Calculated properties

| Formula | Symmetry | Theory | Valence band maximum below the vacuum level [eV] |
|---|---|---|---|
| ordered Ga0.5Al0.5Sb0.5As0.5(11-20) surface | #160 | r2SCAN+rVV10 | 5.04 |